Q: What does RPBE give for the (0001) surface of K-Pd-Sn compound K2Pd2Sn (R-3m, no. 166)?
A: The DFT-RPBE adsorption energy E_ads of H is -0.12 eV, the DFT-RPBE adsorption energy E_ads of S is -1.391 eV and the RPBE adsorption energy of H relative to that of S is 1.27 eV.

Q: What does RPBE give for the (010) surface of Ho-Ni-In compound Ho2NiIn (Cmcm, no. 63) (slab: large)?
A: The DFT-RPBE adsorption energy E_ads of H is -0.668 eV, the RPBE adsorption energy of CO is -1.72 eV and the RPBE adsorption energy of H relative to that of CO is 1.05 eV.